Calculated properties

crystal; space group; method; result
hexagonal Pd6SnSb2; P-62m, no. 189; DFT-r2SCAN; ρ × λ (worst axis) 20.0 ×10⁻¹⁶ Ω m²
Ir3ZnAl2; P4/mmm; DFT-r2SCAN; "Ir 5d partial density of states at the Fermi level per eV per Ir atom 0.20; Zn 3d partial density of states at the Fermi level per eV per Zn atom 0.015; Al 3p partial density of states at the Fermi level per eV per Al atom 0.079"